First-principles data

compound & space group & method & superconducting temperature at other mu star without 4f moments (0.10) [K] & superconducting temperature at other mu star without 4f moments (0.16) [K] \\
\hline
TbIr2Si2 & I4/mmm & r2SCAN & 0.37 & 0.00 \\
SmPd2Ga2 & I4/mmm & r2SCAN & 2.0 & 0.82 \\
Sm2Pd2Pb & P4/mbm & r2SCAN & 0.43 & 0.00 \\
TmAgSn & P6_3mc & r2SCAN & 0.00 & 0.00 \\
Pr2InGe2 & P4/mbm & r2SCAN & 1.6 & 0.48 \\
SmGaSb2 & C222_1 & r2SCAN & 0.00 & 0.00 \\
Er2Mg2Ru & I4/mmm & r2SCAN & 0.00 & 0.00 \\
PrNiGa2 & Cmmm & r2SCAN & 3.5 & 1.6 \\